Task: estimate the HSE06 on r2SCAN+rVV10 geometries result for polar orthorhombic (Pca21) Hf0.5Zr0.5O2 with Al on 6.25% of the cation sites and compensating vacancies on 1.56% of the O sites ((111) film at +2% biaxial strain, one quasi-random Hf15Zr15Al2O63 cell, lowest unconstrained path found for polarization reversal in 32 formula units).
Answer: computed bandgap energy (at the transition state) 5.14 eV

Q: What does r2SCAN ΔSCF on HSE06 geometries give for a Si atom (bonded to 2 O at 1.60 to 1.61 Å and 2 N at 1.73 to 1.86 Å; 2.2 Å from the defect's centre; 2.0 Å into the amorphous Si4O5N2 from the interface) at interstitial H (charge +1; at the interface) in a stack of Si4O5N2 on Si(001) (remark: atoms' shifts narrowly missed their lab check; one small model of the interface; the frozen core made Si's shifts 12% too large in test molecules; includes this model's interface dipole)?
A: The Si 2p core-level shift relative to the mean binding energy inside defect-free Si is 4.48 eV.

Task: estimate the r2SCAN+rVV10 result for Cu/Cu(111), single adatom at a B-type step with alternating Cu and Ni edge atoms (remark: this method missed its lab check on barriers; the added element's arrangement is assumed).
Answer: activation energy for adatom hopping on the upper terrace 0.070 eV, diffusion barrier for hopping along the lower step edge 0.426 eV, step-descent barrier by hopping, from the upper step edge 0.509 eV, Ehrlich-Schwoebel (ES) barrier, hopping mechanism, as descent saddle minus terrace saddle 0.333 eV, E_a for step descent by exchange (initial state at the upper step edge) 0.310 eV and step-edge (Ehrlich–Schwoebel) barrier for interlayer exchange, descent saddle minus terrace saddle 0.134 eV

Q: What does LDA give for w-GaN:Sc with Sc at 29.2% of cation sites (fully relaxed, single Ga34Sc14N48 SQS) (remark: not checked against measurements)?
A: The kt² is 8.3 %.

Q: What does a mean-field microkinetic model on optB88-vdW//rev-vdW-DF2 (worse than guessing on published processes) give for thermal ALD of CuAl2 on Al-terminated θ-CuAl2(001) from [CuCl]3, then AlH(CH3)2 (doses: 10 Pa for 2 s then 100 Pa for 10 s, with 5 s purges) (remark: this model missed its lab check; growth from the precursor alone may be false; saturation is unsure, as dense layers rebuild the surface; unlimited, CVD-like growth from an endless supply of gas; the amount may depend on the film's assumed reach; the co-reactant alone keeps depositing its own metal)?
A: The net GPC (Al, 100 °C) is 100 atoms/nm² and the net GPC (Cu, 100 °C) is 61 atoms/nm².

Q: What does scalar-relativistic Hartree-Fock give for an isolated pair of neutral Cl and Br atoms (lowest electronic state found, relative to the separate atoms) (remark: not checked against measurements)?
A: The two-body interaction energy at 1.8 Å separation is 1.082 eV and the two-body interaction energy at 2 Å separation is -0.549 eV.

Task: estimate the ωB97M(2)//PBE0-D3(BJ) result for the gas-phase reaction Si(iBu)F3 → SiF3 + iBu.
Answer: bond dissociation enthalpy at 298 K 415.5 kJ mol⁻¹

Q: What does ωB97M-V//PBE0-D3(BJ) give for the gas-phase reaction Sc(acac)3 → Sc(CH3C(O)CHC(CH2)O)(acac) + Hacac (Hacac: acetylacetone (enol), acac: acetylacetonate) (remark: not checked against measurements)?
A: The ΔH_r(T = 298 K) is 293.9 kJ mol⁻¹.

Task: estimate the r2SCAN on r2SCAN+rVV10 geometries result for a surface Si atom (bonded to 3 Si, and to S of the adsorbate; 0.2 Å below the adsorbate-free surface's top heavy atom) beside reacted H2S (split into SH (on Si) and H (on Si)) on bare Si(100), with buckled dimers (p(2×2)) (coverage 0.85 per nm²) (remark: other products may be lower).
Answer: Bader charge on Si in the ground state 0.62 e and final-state Bader charge of Si, including the core-hole charge -0.68 e

Task: estimate the r2SCAN+rVV10 result for a surface Mo atom (bonded to 2 O and 10 Mo, and to O of the adsorbate; 1.1 Å below the adsorbate-free surface's top heavy atom) beside intact adsorbed acetylacetone (enol) on Mo(110), with half a layer of O in threefold hollows (2×1) (coverage 0.89 per nm²) (remark: at best metastable, as a reacted form is lower).
Answer: shortest Mo-O bond distance 2.04 Å, length of the longest molybdenum–oxygen bond 2.11 Å, minimum bond distance r_min(Mo–Mo) 2.59 Å, longest Mo–Mo bond length 3.19 Å and r(Mo_surf–O_ads) 2.27 Å

Task: estimate the HSE06-D3//r2SCAN+rVV10 result for HBr on am-SiO2 with a surface Si-CH3 concentration of 4.1×10¹⁴ cm⁻² (not dissociated, surface concentration 0.69E14 cm-2) (remark: not checked against measurements; one small patch, and a learned potential made the glass).
Answer: adsorption energy, defined as E(adsorbate/surface) − E(surface) − E(free adsorbate) -0.44 eV

Task: estimate the HSE06-D3(BJ)//r2SCAN+rVV10 result for the reaction Hf* + 4 F* + 2 CO(g) → Hf vacancy + HfF4(CO)2(g) at a top Hf atom (originally bonded to already come out onto the surface, 6.3 Å from its site, and has 6 F) on F-terminated m-HfO2(-111) (18.3 F nm⁻²) (after surface restructuring, in a cell of 1.31 nm²) (remark: not checked against measurements; the surface has many rebuilt forms, and lower ones may exist; the surface is metastable, as it has a lower form).
Answer: overall energy of reaction per atom etched 2.10 eV

Task: estimate the HSE06 on r2SCAN geometries result for an O atom (bonded to 2 In and 1 Ga at 1.92 to 2.14 Å) in a-In–Ga–Zn–O with cation ratio In:Ga:Zn = 4:2:3 (non-defective cell, melt-quench realization 2) (remark: such values missed their lab check; a learned potential made the glass).
Answer: ¹⁷O quadrupole coupling constant (C_Q) 6.72 MHz

Task: estimate the RPBE//rev-vdW-DF2 result for SiCl2N(CH3)2(ads) → N(CH3)2(ads) + SiCl2(ads) on C49-TiSi2(021) (Si termination, a < c < b) (remark: the barrier may be too low, as DFT didn't follow the whole path).
Answer: energy barrier for the surface reaction from the adsorbed initial state 0.33 eV

Task: estimate the r2SCAN on r2SCAN+rVV10 geometries result for an unsupported 6-cation-layer HfO2 (110) slab cleaved from the tetragonal P42/nmc phase (hkl in the 3.6 × 3.6 × 5.2 Å cell setting, NH-for-O substitution at 1 per 26 Å² on each face) (remark: not checked against measurements; the film left that phase as it relaxed, and what it became depends on the search).
Answer: surface excess energy per unit area, averaged over the top and bottom surfaces and referenced to the crystal and free NH3 and H2O at 0 K 2.064 J m⁻² and energy with respect to the bulk monoclinic (P21/c) phase and isolated NH3 and H2O molecules at 0 K 705.7 meV per cation

Q: What does a collision-limit estimate on CCSD(T)//PBE0-D3(BJ) give for the gas-phase reaction SnBr2 → SnBr + Br (remark: not checked against measurements; spin-orbit coupling is treated only roughly)?
A: The upper-limit estimate of log10(k_∞ / s⁻¹) at T = 200 °C is -19.4, the upper-limit estimate of log10(k_∞ / s⁻¹) at T = 300 °C is -13.3 and the upper-limit estimate of log10(k_∞ / s⁻¹) at T = 400 °C is -9.0.

Task: estimate the PBE0-D3(BJ) on r2SCAN+rVV10 geometries result for the reaction Al-O + HF → Al-F + H-O of one molecule with one Al-O bond in amorphous Al2SiO5 network (minimum from a search over such bonds) (remark: the same calculation in r2SCAN+rVV10 missed its lab check on reaction energies; a learned potential made the glass; the search is unsure in glasses with a metal; the attacked bond doesn't fully break).
Answer: energy change on reaction, starting from the free gas and the gas-free glass (negative when favoured) -1.96 eV

Task: estimate the B2GP-PLYP-D3(BJ)//ωB97X-D3(BJ) result for the gas-phase dissociative electron attachment e⁻ + SnCl3(dmae) → SnCl2(dmae) + Cl⁻ (dmae: 2-dimethylaminoethoxo) (remark: not checked against measurements).
Answer: minimum energy thermochemically required for the reaction at 0 K 0.04 eV

Q: What does r2SCAN with HSE06 band edges + a polaron self-interaction correction give for Sn_Se in zinc-blende ZnSe (remark: may be too deep; a charge may not be stable; the host's gap may be too narrow)?
A: The (1-/2-) defect level above the top of the valence band is 2.33 eV and the (1-/2-) defect level below the bottom of the conduction band is 0.09 eV.

Q: What does HSE06 give for oxygen vacancy (V_O) close to the interface between amorphous HfO2 and amorphous In2O3 (1.6 Å into the amorphous In2O3 from interface 2, total charge +1, reaction: H in the O vacancy → the vacancy + H on a nearby anion) (remark: one path at one site in one model; an end point may not be fully relaxed; the products have a lower arrangement; not checked against measurements)?
A: The E_TS − E_FS is 0.60 eV and the reaction energy is 0.38 eV.

Q: What does HSE06 give for the v_Y–v_O center in cubic Y2O3 (lowest-energy structure taken separately for each charge) (remark: not checked against measurements)?
A: The algebraically smallest eigenvalue of P_ij, the elastic dipole tensor, in the -1 charge state with E_F at the valence-band edge (positive if the crystal expands) is 0.2 eV, the intermediate principal double-force moment of the defect (elastic dipole, positive = expansive), charge -1, Fermi level at the top of the valence band is 9.8 eV and the largest principal elastic dipole component, q = -1, Fermi level referenced to and set at the VBM (positive sign for lattice dilation) is 10.9 eV.

Q: What does BEEF-vdW on rev-vdW-DF2 geometries give for an ordered monolayer of the alcohol C10H5F17O (R-OH → RO* + H*, R = 1H,1H,2H,2H-perfluorodecyl, H* on a surface anion) on unmodified Cu2O (111) surface (surface density 1.61 molecules per nm², 1 in each cell) (remark: this kind of calculation missed its lab check; such changes were mostly too negative; a non-stoichiometric surface may be more stable; protons moved, so the layer isn't quite the equation's product; includes a rearrangement of the surface; the reference surface relaxed to a lower form)?
A: The Φ_coated − Φ_uncoated (step in E_vac at zero band bending) is -1.00 eV.

Q: What does ωB97M-V/C-PCM//B3LYP-D4 give for the Si(CH3)3-OSiH3 + H2O reaction (aqueous, H2SO4-assisted, Si-O cleavage, low-k OSG cluster model) (with 3 additional explicit waters, etchant as a preformed complex at 1 M, direct adduct-free alternative to the lowest pathway located) (remark: this method missed its lab check)?
A: The activation free energy at 25 °C (largest rise from the reactants or any earlier minimum) is 90.8 kJ mol⁻¹.

Q: What does LAK ΔSCF on r2SCAN geometries give for a Ga atom (neighbours O at 1.84, 1.85, 1.90 and 1.91 Å; nearest metal Zn at 3.07 Å; 2.88 Å from the defect) at interstitial H (charge +1; as a hydroxyl; nearest metals In at 2.4 Å, In at 2.6 Å, Ga at 2.9 Å, Ga at 3.0 Å and Zn at 3.2 Å) in amorphous InGaZnO4 of low density (5.24 g/cm³) (remark: not checked against measurements; a learned potential made the glass; without the cell's charged background, about 0.2 eV higher per unit of positive charge)?
A: The core-electron binding energy shift ΔCEBE of Ga 2p from the Ga mean in the defect-free film is 0.09 eV.

Q: What does ωB97M-V/SMD//B3LYP-D4 with 12 explicit outer waters and a learned potential's vibrations give for the aqueous conversion of [VO(C2H5NO2)(OH)2(H2O)2]⁺ (octahedral, singlet, ligand bound by 1 carboxyl O, protonated at amine N) to [VO2(C2H5NO2)(H2O)2]⁺ (trigonal bipyramidal, singlet, ligand bound by 1 carboxyl O, protonated at amine N) (balanced by liquid water; ligand, in any protonation state: glycinate) (remark: not checked against measurements; unsure by about 10 kJ/mol)?
A: The ΔG° at 25 °C is 14.0 kJ mol⁻¹.

Q: What does scalar-relativistic CCSD(T) give for an isolated pair of neutral Zn and Ga atoms (lowest electronic state found, relative to the separate atoms) (remark: not checked against measurements)?
A: The two-body interaction energy at 1.4 Å separation is 16.65 eV, the two-body interaction energy at 1.5 Å separation is 10.90 eV, the two-body interaction energy at 1.6 Å separation is 7.204 eV, the two-body interaction energy at 1.8 Å separation is 2.984 eV, the two-body interaction energy at 2 Å separation is 1.070 eV and the two-body interaction energy at 2.2 Å separation is 0.220 eV.

Q: What does r2SCAN+rVV10 give for Al0.67Sc0.33N in the flat-layer P6_3/mmc-type hexagonal structure (planarity imposed), 16.7% of cation sites occupied by Y (fully relaxed, single Al24Sc16Y8N48 SQS) (remark: not checked against measurements)?
A: The cell length a is 3.537 Å and the c-axis lattice constant is 4.481 Å.

Task: estimate the B2GP-PLYP-D3(BJ)//ωB97X-D3(BJ) result for the gas-phase ion-pair formation e⁻ + Mg(NMe2) → Mg⁺ + NMe2⁻ + e⁻ (remark: not checked against measurements).
Answer: minimum energy thermochemically required for the reaction at 0 K 8.39 eV

Q: What does r²SCAN give for Pd substituting for Ti at the cation-centred (111) coherent twin boundary in cubic TiN in #225?
A: The net atomic charge of Pd from Bader analysis, site nearest the fault plane is 0.17 e, the nearest-neighbor distance of Pd on the site nearest the fault plane is 2.319 Å, the QTAIM charge of Pd at a site remote from the fault is 0.28 e, the d_NN(Pd) far from the fault is 1.996 Å and the relaxation volume far from the fault is 5.2 Å^3.

Q: What does vdW-DF2 give for HfCp(NMe2)3 adsorbed on bare Ru(0001) (not dissociated, surface concentration 0.99E14 cm-2) (remark: the same calculation in r2SCAN+rVV10 missed its lab check)?
A: The adsorption energy, defined as E(adsorbate/surface) − E(surface) − E(free adsorbate) is -1.16 eV.

Task: estimate the LAK on r2SCAN geometries result for an In atom (bonded to 5 O and 1 H; to 6 O without the defect; 2.24 Å from the defect) at an O vacancy holding two H (charge +2; as one H on metal and a hydroxyl; the missing O was bonded to 2 In and 2 Zn; nearest metals Zn at 1.9 Å, In at 2.2 Å, In at 2.2 Å, Zn at 2.6 Å and Zn at 3.5 Å) in amorphous In-Ga-Zn oxide (In:Ga:Zn = 2:1:1) (remark: such values missed their lab check, which had only other elements; a learned potential made the glass; the sign means little, as η is near 1).
Answer: ¹¹⁵In NQCC (C_Q) 138 MHz

Q: What does rev-vdW-DF2 on r2SCAN+rVV10 geometries give for the reaction Mg-O + HF → Mg-F + H-O of one molecule with one Mg-O bond in amorphous MgSiO3 network (at one 2.02 Å bond picked for a low product, with the attacked Mg bonded to 5 O, and the leaving O to 1 Si and 2 Mg at angles of 91° and 137° to the bond) (remark: the same calculation in r2SCAN+rVV10 missed its lab check on reaction energies; a learned potential made the glass; other bonds change too; the search is unsure in glasses with a metal; counted from a lower form of the glass)?
A: The energy change on reaction, starting from the free gas and the gas-free glass (negative when favoured) is -1.63 eV.